clean Rh(111), I atom (bonded to Ti, and to 3 Rh of the surface; one of 3 alike) of intact adsorbed TiI4, θ = 1.01 nm⁻²
functional: r2SCAN+rVV10
remark: partly dissociated, with a bond stretched by over 18%; at best metastable, as a reacted form is lower
bond length I-Ti: 3.09 Å
shortest bond length I-Rh (to the surface): 2.63 Å
longest bond length I-Rh (to the surface): 2.91 Å
height above the adsorbate-free surface's top heavy atom: 2.3 Å

α-Al2O3 (#167), complex of Al-site Hf and Al-site Y, charge +1, atom: Hf with 6 O at 1.99 to 2.09 Å, part of the defect
functional: r2SCAN ΔSCF
remark: such values missed their lab check, which had only other elements; the frozen core may make Hf's shifts 10 to 20% too large
core-level Hf 4f binding-energy shift (relative to Hf on Al's site at charge +1): -0.20 eV
initial-state part of the Hf 4f shift (relative to Hf on Al's site at charge +1): -0.19 eV
final-state (screening) part of the Hf 4f shift (relative to Hf on Al's site at charge +1): -0.01 eV

amorphous multicomponent oxide with In, Ga and Zn cations in a mole ratio of 3:1:1, O atom (bonded to 3 In; to 4 In without the defect; 3.30 Å from the defect) at an O vacancy holding one H (charge +1; as H on metal; the missing O was bonded to 2 In, 1 Ga and 1 Zn; nearest metals Ga at 1.7 Å, In at 2.2 Å, In at 2.3 Å, Zn at 2.7 Å and Ga at 3.2 Å)
functional: r²SCAN
remark: not checked against measurements; a learned potential made the glass; includes a lasting rearrangement of the glass; without the cell's charged background, about 0.2 eV higher per unit of positive charge; with the core hole its sign may differ
initial-state O 1s binding-energy shift (relative to its element's mean in the defect-free film): 0.10 eV
initial-state O 1s binding-energy shift (relative to the same atom without the defect): -0.30 eV

Pd at an Zr site in a-Zr41Si11N48, avg. over sites
functional: PBEsol on r2SCAN geometries
remark: not checked against measurements; a learned potential made the glass; some hops differ from the host atom's; other atoms move most in some hops; some hops don't start from their lowest state; sites were chosen for an easy hop of the host's atom
activation energy of the vacancy hop relative to Zr's own (barrier difference less binding): -1.58 eV

initially bare ZrN(100), after replacing 2.4 N per nm² by 3 F each, 0.84 nm² cell
functional: RPBE//r2SCAN+rVV10
work function: 4.66 eV
change in work function from the unmodified surface: 2.53 eV

amorphous HfO2 with 6.7 F per nm², O atom (bonded to O and 2 Hf of the surface) of adsorbed atomic O, coverage 0.84 per nm²
functional: HSE06 ΔSCF on r2SCAN+rVV10 geometries
remark: its lab check passed, but had no case like this; one small patch, and a learned potential made the glass; the surface is metastable, as it has a lower form; a bond of the surface opens; less sure, as electrons probably drifted into a level that the hole pulls down
core-level O 1s binding energy (from the vacuum level of the adsorbate-free surface, calibrated to one measured line): 537.80 eV
core-level O 1s binding-energy shift (relative to the substrate's own line): 2.17 eV

reaction in which ClO⁻ in water oxidizes the silicon–silicon bond of the Si model cluster SiH(SiH3)(OH)-SiH3, single-step oxidation in 1 M etchant, 3 extra water molecules treated explicitly
functional: B3LYP-D4/C-PCM
remark: this method missed its lab check; only the oxidant's O transfer was searched, and its Cl transfer may be much faster
Gibbs energy rise at 25 °C (between the two points that set ωB97M-V's barrier): 48.3 kJ/mol

supported Co3 cluster on SiO2(101) in the α-cristobalite phase (NH2 density 4.9 nm⁻²), lowest in energy among the heaped or upright isomers
functional: r2SCAN+rVV10
remark: the surface is metastable, as it has a lower form
shortest Co-Co distance within the cluster: 2.25 Å
shortest distance to a surface N atom: 1.99 Å
net Bader charge on the cluster: -0.05 e
net Hirshfeld spin moment on the cluster: 5.1 μB
adhesion energy against the free cluster frozen in this shape (positive if bound): 1.89 eV

gaseous GeCl3(O2CH), name: trichloro(formato)germane
functional: binary-encounter-Bethe (BEB) theory on G0W0 levels//ωB97X-D3(BJ)
remark: not checked against measurements
electron energy at the peak of the ionization cross section: 77 eV

p(2×2)-reconstructed Si(100) slab (initially adsorbate-free, tilted dimers) with Br added at a surface density of 8.5 nm⁻², recoil ejection of SiBr3 from the surface, SiBr3 group with 1 Si–Si back-bond and its Si at 1.48 Å below the outermost atom, launched as a whole along the outward normal, 1.18 nm² surface cell, T = 0 K
functional: r²SCAN
remark: this method missed its lab check on differences between elements' cohesive energies
frozen-atom removal energy (to take neutral SiBr3 far away with every atom frozen): 2.35 eV

luzonite Ga0.75Al0.25As (#215), interstitial Zn, ordered structure, atoms exchanged with the bulk elements
functional: rev-vdW-DF2 with HSE06 band edges
remark: a lower state may be missing; the guest may have taken a host atom's site; not checked against measurements
formation energy with Fermi level in mid gap: 2.03 eV
most stable charge with Fermi level in mid gap: 0.00 e

oxygen-vacancy–nitrogen complex near the interface of an amorphous HfO2 film on amorphous Al2O3, z = 0.1 Å into amorphous Al2O3, with z = 0 at interface 1
functional: HSE06
remark: one site in one model; includes a wider rearrangement of the stack; this method missed its lab check
transition level above valence band of amorphous HfO2 (+2/+1): 2.26 eV
transition level above valence band of amorphous HfO2 (+1/-1): 2.40 eV

aqueous speciation reaction [MoO2(C6H5O2)2] + C6H6O2 = [MoO(C6H4O2)(C6H5O2)2] + H2O, ligand, in any protonation state: catecholate
functional: PBE0-D3(BJ)/SMD//B3LYP-D4 with no outer waters
remark: not checked against measurements, and ωB97M-V/SMD's mean absolute error on binding constants is 9.3 log units
log10 of the equilibrium constant at 25 °C: 0.5

Ti(CH3)Cl3(ads) → Ti(CH2)Cl3(ads) + H(ads) on Si-terminated C54-TiSi2(111), H-precovered at 17.6 nm⁻², simulation cell of 1.36 nm² in the surface plane
functional: rev-vdW-DF2
remark: this method missed its lab check on clean surfaces' barriers; the layer has a lower arrangement that the search missed; the surface itself rearranges; the layer rearranges into a higher form than its reference, and a lower one may exist; the search may have missed a lower arrangement of the layer; may include a further rebuilding of the surface
energy of the transition state relative to the gas-phase reactant: 0.74 eV

bare Mo(110), band of the rock of CH3 bonded to Al (the lower in wavenumber of 2 such; one mode per cell) at the reacting site after the step AlHMe2 → AlMe2* + H*, 1.1 nm² cell
functional: r2SCAN+rVV10
remark: such values missed their lab check in r2SCAN+rVV10; the product may have lower forms
harmonic wavenumber: 606 cm-1
harmonic wavenumber with D in place of H: 459 cm-1

the reaction CH3CHCH* → CH2CHCH* + H* on Al-terminated NiAl(100)
functional: rev-vdW-DF2
remark: not checked against measurements
reaction energy (each species adsorbed separately): -0.44 eV

amorphous multicomponent oxide with In, Ga and Zn cations in a mole ratio of 3:1:2, O atom (neighbours Ga at 1.85 Å (which has 4 O), Zn at 1.95 Å (5 O), Zn at 2.08 Å (5 O), Zn at 2.43 Å (4 O); 2.82 Å from the defect) at an O vacancy holding two H (charge 0; as two H on metals; the missing O was bonded to 2 In, 1 Ga and 1 Zn; nearest metals In at 2.0 Å, In at 2.2 Å, Ga at 2.3 Å, Zn at 2.8 Å and Ga at 3.3 Å)
functional: r²SCAN
remark: not checked against measurements; a learned potential made the glass; includes a lasting rearrangement of the glass; with the core hole its sign may differ
initial-state O 1s binding-energy shift (relative to its element's mean in the defect-free film): 0.17 eV
initial-state O 1s binding-energy shift (relative to the same atom without the defect): 0.46 eV

a Si vacancy near the interface of SiO2 on 4H-SiC(1-100), 3.8 Å into the 4H-SiC from interface 2, at a site bonded to 4 C
functional: HSE06
remark: one site in one model; the defect moves or rebonds away from this site; this method missed its lab check
vertical level above valence band of 4H-SiC (charge +1 to 0): 2.39 eV
relaxation energy after the vertical transition (charge +1 to 0): 0.49 eV
vertical level above valence band of 4H-SiC (charge 0 to +1): 1.39 eV
relaxation energy after the vertical transition (charge 0 to +1): 0.50 eV
mass-weighted displacement ΔQ between the charge states (+1/0): 1.6 amu^½ Å

tetragonal TaP (#109), unsupported (001) film with a thickness of 1.14 nm, made, 8-atomic-layer asymmetric slab, ordered H adsorption on the Ta-terminated top side at 9 × 10¹⁴ atoms/cm², 300 K, conduction along the high-conductance in-plane <100> axis
functional: RPBE on rescaled r2SCAN geometries
remark: not checked against measurements; for the clean film: functionals differ widely on its moments
ratio to the clean film's ballistic conductance (along the same crystal direction): 0.943

reaction MoI4(a) + Si(a) → MoI3(a) + SiI(a) on Mo/Si-terminated (110) tetragonal MoSi2
functional: rev-vdW-DF2
Mo-I distance in the transition state (breaking bond): 5.26 Å
I-Si distance in the transition state (forming bond): 2.50 Å
magnitude of the transition state's imaginary frequency (rigid slab): 27 cm-1
net Bader charge on the adsorbate in the transition state: -0.80 e
zero-point correction to the forward barrier: -0.01 eV

bcc W symmetric tilt Σ9 (221)/[1-10] GB with Cl solute, lowest-energy interstitial site, one solute atom per 0.90 nm²
functional: r²SCAN
remark: this method missed its lab check
segregation energy from a substitutional site in bulk W (negative if bound): -2.66 eV

layer of O atoms adsorbed on the Pt(111) surface, oxygen coverage 14.8 nm⁻²
functional: r2SCAN+rVV10 on rescaled rev-vdW-DF2 geometries
remark: the same calculation in rev-vdW-DF2 missed its lab check on pure metals; metastable, as a structure with a displaced host atom lies over 1 eV lower
mean adsorption energy per O atom (O taken from gaseous H2O minus H2, negative if exothermic): 2.13 eV

monoclinic Ga2O3, complex of O-site N and interstitial Li, charge state 0, at the O site coordinated by 4 Ga at 1.87–2.07 Å
functional: r²SCAN
remark: such values missed their lab check
initial-state O 1s binding-energy shift from the perfect crystal (one atom 1.4 Å from the defect's centre): -0.12 eV
initial-state O 1s binding-energy shift from the perfect crystal (one atom 1.7 Å from the defect's centre): -0.27 eV
initial-state O 1s binding-energy shift from the perfect crystal (one atom 2.5 Å from the defect's centre): 0.14 eV
initial-state O 1s binding-energy shift from the perfect crystal (one atom 2.8 Å from the defect's centre): -0.30 eV
initial-state O 1s binding-energy shift from the perfect crystal (one atom 3.3 Å from the defect's centre): 0.25 eV
initial-state O 1s binding-energy shift from the perfect crystal (one atom 3.5 Å from the defect's centre): -0.12 eV

sphalerite ZnTe, tellurium divacancy, ground-state configuration in each charge state
functional: HSE06
remark: not checked against measurements
change in formation energy at a hydrostatic volume change of -1.5% (charge 0): -113 meV
change in formation energy at a hydrostatic volume change of +1.5% (charge 0): 78 meV
change in formation energy at -2% biaxial strain in the (001) plane in the most favourable orientation (charge 0): -289 meV
change in formation energy at -1% strain under uniaxial stress along [110] in the most favourable orientation (charge 0): -90 meV
change in formation energy at +1% strain under uniaxial stress along [110] in the most favourable orientation (charge 0): -11 meV